PdSnSe3 [C2/m], point defect Al_Pd, 1 in 6 | DFT-r2SCAN (remark: doubtful: it includes the strain energy of another functional's geometry) | substitution energy: 0.00 eV